Calculated properties

r²SCAN run on amorphous 1:1:2 indium-gallium-zinc oxide, O atom (bonded to 2 In and 2 Zn; to 1 In and 2 Zn without the defect; 3.10 Å from the defect) at an O vacancy holding one H (charge +1; as H on metal; the missing O was bonded to 1 In, 1 Ga and 2 Zn; nearest metals Zn at 1.9 Å, Ga at 1.9 Å, In at 2.2 Å, Zn at 2.4 Å and In at 3.4 Å) (remark: not checked against measurements; a learned potential made the glass; without the cell's charged background, about 0.2 eV higher per unit of positive charge; with the core hole its sign may differ) finished: initial-state O 1s binding-energy shift (relative to its element's mean in the defect-free film) = -0.01 eV, initial-state O 1s binding-energy shift (relative to the same atom without the defect) = 0.15 eV
harmonic transition-state theory on RPBE//rev-vdW-DF2 run on bond-breaking step RhCl₂* → RhCl* + Cl* on chlorine-precovered rhodium (211), 3.7 Cl nm⁻², cell cross-section 1.07 nm^2 finished: log10 of the forward rate constant in s⁻¹ (200 °C) = 7.9, log10 of the forward rate constant in s⁻¹ (300 °C) = 8.7, log10 of the forward rate constant in s⁻¹ (400 °C) = 9.3, log10 of the backward rate constant in s⁻¹ (300 °C, per site at unit coverages) = 9.8
scalar-relativistic r2SCAN run on an isolated pair of neutral Ne and I atoms, lowest electronic state found, head-on collision, by centre-of-mass energy (remark: not checked against measurements) finished: distance of closest approach (at 1 eV) = 2.206 Å, distance of closest approach (at 3 eV) = 1.901 Å, distance of closest approach (at 10 eV) = 1.550 Å, distance of closest approach (at 30 eV) = 1.254 Å, distance of closest approach (at 100 eV) = 0.980 Å, distance of closest approach (at 300 eV) = 0.745 Å
transition-state theory on r2SCAN+rVV10 run on α-Al₂O₃(0001), hydroxylated, 15.3 bridging OH groups/nm², reaction O-H* + Zr(NEtMe)4 → O-Zr(NEtMe)3* + HNEtMe (first ligand exchange), periodic surface cell, 1.37 nm² (remark: this method missed its lab check on barriers) finished: log10 of the rate constant of crossing the barrier in s⁻¹ (from the adsorbed state, 100 °C) = 7.2, log10 of the rate constant of crossing the barrier in s⁻¹ (from the adsorbed state, 200 °C) = 8.3, log10 of the rate constant of crossing the barrier in s⁻¹ (from the adsorbed state, 300 °C) = 9.0, log10 of the rate constant of crossing the barrier in s⁻¹ (from the adsorbed state, 400 °C) = 9.6
rev-vdW-DF2//r2SCAN+rVV10 run on aniline adsorbed on bare bixbyite Y2O3(111), intact molecule, surface coverage 0.52 nm^-2 finished: adsorption energy (negative if bound) = -1.58 eV
RPBE ΔSCF on r2SCAN+rVV10 geometries run on Cu(111) (clean surface), Ge atom (in Br2Ge; bonded to 2 Br, and to 3 Cu of the surface) of reacted GeBr4 (split into Br2Ge (on Cu) and 2 × Br (on Cu)), adsorbate coverage of 1.14 per nm² (remark: its lab check passed, but had no case like this; a 3p hole stands in for the 3d one; other products may be lower) finished: core-level Ge 3d5/2 binding energy (from the Fermi level, calibrated to one measured line) = 29.66 eV
PBEsol ΔSCF on r2SCAN+rVV10 geometries run on SiO₂(101) (α-cristobalite, single SiOH: 4.9 nm⁻²), O atom (in Cl3HHfLaO2; bonded to Hf and La) of the adsorbed product of the step La-O-H* + HfCl4 → La-O-HfCl3* + HCl (earlier: LaCp3 binds at O-H and loses Cp as CpH, then H2O replaces the grafted group's Cp with OH, releasing CpH (twice)), adsorbate coverage of 0.61 per nm² (remark: not checked against measurements; the product may have lower forms) finished: core-level O 1s binding-energy shift (relative to O bonded to 2 H in gaseous H2O) = -4.35 eV
transition-state theory on rev-vdW-DF2//r2SCAN+rVV10 run on amorphous HfO₂ surface with an OH density of 6.7 nm⁻², reaction HfCl4 → HfCl3* + Cl* at a full inhibitor layer of trimethoxy(propyl)silane (bound by Si(nPr)(OMe)3 + H* → SiC5H13O2* + CH4O; 2.5 per nm²), surface cell area 1.19 nm², p = 10 Pa (remark: not checked against measurements; from a constrained structure, not a true saddle; one patch of a glass that a learned potential made; the top may be a constrained point on the way into the layer; with estimated vibrations) finished: Arrhenius activation energy of the reaction from the adsorbed state (250 °C) = 0.70 eV, log10 of the rate constant of the reaction from the adsorbed state in s⁻¹ (250 °C) = 6.7, log10 of the forward rate per site in s⁻¹, ignoring the reverse reaction (250 °C) = 0.8
ωB97M-V/C-PCM//B3LYP-D4 run on the aqueous oxidation of the Ge-Ge bond of Ge(GeH3)2F-GeH3 (a cluster model of germanium) by H2O2, 3 further explicit waters, etchant at 1 mol/L, multistep oxidation (remark: this method missed its lab check) finished: Gibbs energy of the reactant complex relative to the separated reactants (25 °C) = 48.6 kJ/mol, Gibbs energy of the intermediate relative to the separated reactants (adduct, 25 °C) = 83.3 kJ/mol, Gibbs energy of the second transition state relative to the separated reactants (Ge-O forms, Ge-Ge breaks and O-O breaks, 25 °C) = 137.1 kJ/mol, Gibbs energy of the product complex relative to the separated reactants (25 °C) = -327.5 kJ/mol
r2SCAN + transition-state theory with a kT/h prefactor run on Si2N2O on Si(001), Si dangling bond (backed by three Si, a centre of the Pb family) near the interface, 0.8 Å into the Si from interface 1, total charge 0, reaction: Si-H → bare Si + H in a nearby bond (remark: one path at one site in one model; more than one step, with one saddle converged; the same calculation in HSE06 missed its lab check) finished: log10 of the zero-point-corrected forward rate per second (at 125 °C) = -19.3, log10 of the zero-point-corrected forward rate per second (at 400 °C) = -5.9, log10 of the zero-point-corrected reverse rate per second (at 125 °C) = 2.7, log10 of the zero-point-corrected reverse rate per second (at 400 °C) = 7.1
ωB97M-V/SMD//B3LYP-D4 run on B-O hydrolysis step in acidic wet etching of B₂O₃ (modeled by the B(OH)₂-OB(OH)₂ cluster) with aqueous H₃O⁺, 3 additional explicit H₂O, etchant at 1 mol L⁻¹, associative reaction path (remark: this method missed its lab check; probably too high, as the hydronium must stay beside the bond) finished: electronic energy of the reactant complex relative to the separated reactants = -35.6 kJ/mol, electronic energy of the first transition state relative to the separated reactants (B-O forms) = -9.4 kJ/mol, electronic energy of the first intermediate relative to the separated reactants (adduct) = -22.6 kJ/mol, electronic energy of the second transition state relative to the separated reactants (H transfer) = -3.4 kJ/mol, electronic energy of the second intermediate relative to the separated reactants (adduct) = -6.6 kJ/mol, electronic energy of the third transition state relative to the separated reactants (B-O breaks and H transfer) = -3.5 kJ/mol
PBEsol run on single Ru atom adsorbed on Nb(100) (remark: the same calculation in r2SCAN+rVV10 missed its lab check on metal adatoms) finished: adsorption energy from the free atom (negative if bound) = -8.443 eV
HSE06//r2SCAN+rVV10 run on H-terminated Si(100)-(2×1), one H per dimer atom, after substituting I for 3.4 H per nm², removal of one surface atom as SiI(g), 1.18 nm^2 surface supercell (remark: not checked against measurements; an upper bound) finished: removal energy (at the easiest site found, with any ligands taken from the surface) = 6.19 eV
harmonic transition-state theory on rev-vdW-DF2 run on SiH₂N(CH₃)₂* → SiHN(CH₃)₂* + H* on the Si-terminated tetragonal WSi₂(112) surface (remark: this method missed its lab check on barriers) finished: log10 of the forward rate constant in s⁻¹ (200 °C) = 8.1, log10 of the forward rate constant in s⁻¹ (300 °C) = 9.0, log10 of the forward rate constant in s⁻¹ (400 °C) = 9.6
HSE06 ΔSCF on r2SCAN+rVV10 geometries run on fluorinated wurtzite ZnO(10-10), with 11.9 F per nm², Mo atom (in ClMoO2; bonded to 2 O and Cl, and to O and F of the surface) of reacted MoO2Cl2 (split into ClMoO2 (on F, O and Zn) and Cl (on Zn)), adsorbate coverage of 0.75 per nm² (remark: not checked against measurements; the surface is metastable, as it has a lower form; other products may be lower; less sure, as electrons probably drifted into a level that the hole pulls down; functionals disagree widely; less sure for a transition metal in a compound) finished: core-level Mo 3d5/2 binding-energy shift (relative to Mo bonded to 2 O and 2 Cl in gaseous MoO2Cl2) = -0.02 eV
r2SCAN+rVV10 run on wurtzite GaN co-doped with Ca (16.7% of cation sites) and Ti (16.7% of cation sites), no applied stress, one SQS realization with cell contents Ga₃₂Ca₈Ti₈N₄₈ finished: density = 5.048 g/cm³, effective polar phonon frequency (perpendicular to c) = 506 cm-1, effective polar phonon frequency (along c) = 450 cm-1
r2SCAN-D4//ωB97X-D3(BJ) run on the gas-phase dissociative electron attachment e⁻ + SiMe3 → SiMe2 + CH3⁻ (remark: not checked against measurements) finished: thermochemical threshold energy at 0 K = 2.93 eV
HSE06-D3(BJ)//r2SCAN+rVV10 run on H-terminated Ge(100)-(2×1) (one H per dimer atom), etch step (*Ge)2(*GeH)GeH + CF2(g) → (*Ge)2GeH-CF2-*GeH (CF2 inserting into the Ge-Ge dimer bond), supercell cross-section 1.28 nm² (remark: its k-points omit Γ, so the gap may be too wide) finished: computed gap of the thin slab with its surface states (before the step) = 1.74 eV, highest occupied level of the slab (before the step, relative to vacuum) = -5.11 eV, lowest unoccupied level of the slab (before the step, relative to vacuum) = -3.37 eV, computed gap of the thin slab with its surface states (at the transition state) = 1.50 eV, computed gap of the thin slab with its surface states (with the products adsorbed) = 1.84 eV
ωB97X-D3(BJ) run on gaseous AlCl(OH), name: chloro(hydroxo)aluminium finished: zero-point energy = 0.400 eV
r²SCAN run on Lu₆Ni₂Sn (Immm), relaxed using the r2SCAN functional, a the shortest axis and c the longest finished: ballistic conductance per area (across the (111) plane) = 0.175 ×10¹⁵ S/m²
BEEF-vdW on rev-vdW-DF2 geometries run on unmodified ruthenium (0001), ordered monolayer of the phosphonic acid C4H11O3P (R-PO(OH)2 → RPO3* + H2, R = butyl), 3.17 molecules per square nanometre, with 1 in the computational cell (remark: not checked against measurements) finished: reaction energy per molecule (from the uncoated surface and the gas, negative if favourable) = -1.63 eV, work function of the uncoated surface = 5.23 eV
rev-vdW-DF2 run on the reaction C2H5* → C2H4* + H* on N/Ti-terminated TiN(100) (remark: not checked against measurements) finished: reaction energy (each species adsorbed separately) = 0.90 eV
ωB97M-V//ωB97X-D3(BJ) run on gaseous Zr(tBu)Cl3, name: (tert-butyl)trichlorozirconium finished: change in the cation's energy on relaxing from the neutral's geometry = -0.75 eV, change in the anion's energy on relaxing from the neutral's geometry = -0.53 eV
r2SCAN+rVV10 run on SiBr₄/CoSi₂(111), clean surface, Si-Co-Si trilayer termination, intact molecule, surface coverage 0.91 nm^-2 (remark: at best metastable, as a reacted form is lower in r2SCAN+rVV10) finished: net Bader charge on the adsorbate = -0.03 e, work function change on adsorption = -0.15 eV
r2SCAN + defect scattering theory run on Al₃Zr (I4/mmm), off-center O on the Al site, Al on 4c sites, Al3Zr prototype (D0_23) (remark: not checked against measurements) finished: residual resistivity in the dilute limit (averaged over directions) = 45.2 μΩ cm per at.%, residual resistivity in the dilute limit (along a) = 30.3 μΩ cm per at.%, residual resistivity in the dilute limit (along c) = 75.1 μΩ cm per at.%
r2SCAN+rVV10 run on WOCl₄/anatase-TiO₂(101), clean surface, coverage 0.86 per nm², reacted: split into WOCl3 (on O and Ti) and Cl (on Ti), 1 W-Cl bond opened (remark: not checked against measurements; other products may be lower) finished: reactive adsorption energy from the gas (negative if exothermic) = -1.82 eV
r²SCAN run on Cl substituting for Co at the coincidence interface of Si-terminated CoSi2(111) with Ru(0001), one solute atom per 0.86 nm², matched at 7:13 surface cells, rotated by 5.2°, Ru strained by 2% and 2% (remark: this method missed its lab check; an idealized interface, with no sites tried inside the Ru; the conductor would break within itself first) finished: Rice-Wang change in the work of separation per solute atom (negative if embrittling) (solute on the CoSi2 fracture surface) = -3.04 eV, change in the work of separation per area (solute on the CoSi2 fracture surface) = -0.57 J/m²
r2SCAN+rVV10 run on 4H-SiC(11-20) covered by adsorbed hydrogen, neutral Ge atom on Si's site, slab area 1.07 nm² per cell (remark: its k-points omit Γ, so the gap may be too wide) finished: computed gap of the thin slab with its surface states (with Ge in the top atomic layer) = 3.54 eV, computed gap of the thin slab with its surface states (with Ge in the second atomic layer) = 3.54 eV
r²SCAN run on amorphous InGaZnO₄ with a low mass density of 5.24 g cm⁻³, In atom (bonded to 5 O; 3.52 Å from the defect) at an O vacancy holding two H (charge +2; as one H on metal and a hydroxyl; the missing O was bonded to 2 Ga and 1 Zn; nearest metals Ga at 1.8 Å, Zn at 2.0 Å, Ga at 2.7 Å, Zn at 3.1 Å and Zn at 3.6 Å) (remark: not checked against measurements; a learned potential made the glass; without the cell's charged background, about 0.2 eV higher per unit of positive charge; with the core hole its sign may differ) finished: initial-state In 1s binding-energy shift (relative to its element's mean in the defect-free film) = -0.09 eV, initial-state In 1s binding-energy shift (relative to the same atom without the defect) = 0.08 eV
rev-vdW-DF2 run on surface reaction CH₃OH_ads → CH₃O_ads + H_ads on IrAl(110), Al/Ir termination (remark: not checked against measurements) finished: reaction energy (each species adsorbed separately) = -0.70 eV
r2SCAN+rVV10//rev-vdW-DF2 run on reaction Ir(CH2CHCH2)3(g) → Ir(s) + 3/2 CH3CHCH2(g) + 3/2 CH2CCH2(g) (remark: this method missed its lab check, putting depositions too far uphill) finished: electronic reaction energy = 0.73 eV, reaction free energy with each gas at 1 bar (200 °C) = -1.22 eV, reaction free energy with each gas at 1 bar (300 °C) = -1.59 eV, reaction free energy with each gas at 1 bar (400 °C) = -1.96 eV
one-shot HSE06 on r2SCAN+rVV10 orbitals and geometries run on free-standing ZrO₂ slab (parent phase: polar orthorhombic Pca21, orientation: (111), cation layers: 2), polarization along c, H₂O adsorbed on both sides, 4 per side per 46 Å² surface cell (remark: the same calculation in r2SCAN+rVV10 missed its lab check; includes the effect of the field from its faces' net charge) finished: energy change from the bare film (per H2O taken up, negative if favorable) = -0.941 eV